DFT results

formula, space group, theory, result
GdDyZn2As2O2, P4mm, r2SCAN shifted to the HSE06 gap, long-wavelength index of refraction 3.03; electronic contribution to the dielectric constant 9.16; refractive index at a wavelength of 589 nm 3.43; Δn (long-wavelength limit) 0.170; birefringence at 589 nm 0.341; photon energy hν at the 1 per micron onset of direct absorption 2.28 eV
KEuSiSe4, P21/m, r2SCAN+rVV10, electron occupation of the 3p subshell per potassium atom 6.0; DOS-weighted average of E − E_F over occupied K 3p states -13.65 eV; electron occupation of the 5d subshell per europium atom 1.6; electron occupation of the 4f subshell per europium atom 6.7; DOS-weighted average of E − E_F over occupied Eu 4f states -0.59 eV; electron occupation of the 3p subshell per silicon atom 2.3